Task: estimate the r²SCAN+rVV10 result for Hg1 Sn1 Sr2 (space group No. 123).
Answer: density 6.46 g/cm³, cohesive energy 2.72 eV/atom and states at Fermi level 0.383 per eV per atom

Task: estimate the DFT-r2SCAN result for Nb3 U1 (space group No. 11).
Answer: density 11.45 g/cm³, energy above competing phases 23 meV/atom, cohesive energy 6.17 eV/atom and states at Fermi level 1.16 per eV per atom

Task: estimate the r²SCAN+rVV10 result for RuRhInSb4 (space group Cc).
Answer: density 8.17 g/cm³, energy above competing phases 63 meV/atom and cohesive energy 4.07 eV/atom

Q: What does r²SCAN+rVV10 give for As2 Se5 Si1 (space group No. 2)?
A: The density is 4.44 g/cm³, the energy above competing phases is 49 meV/atom and the cohesive energy is 3.28 eV/atom.

Q: What does DFT-r2SCAN give for In2 N4 W1 (space group No. 144)?
A: The density is 6.83 g/cm³, the energy above competing phases is 88 meV/atom and the cohesive energy is 4.73 eV/atom.

Q: What does DFT-r2SCAN give for Ba3 La2 Sb4 (space group No. 62)?
A: The density is 5.71 g/cm³, the energy above competing phases is 42 meV/atom and the cohesive energy is 4.07 eV/atom.

Q: What does rev-vdW-DF2 give for Se3 Si1 Sn1 (space group No. 72)?
A: The density is 4.30 g/cm³ and the energy above competing phases is 54 meV/atom.

Q: What does r²SCAN+rVV10 give for Ag1 As1 Se3 (space group No. 64)?
A: The density is 5.29 g/cm³, the energy above competing phases is 44 meV/atom and the cohesive energy is 2.94 eV/atom.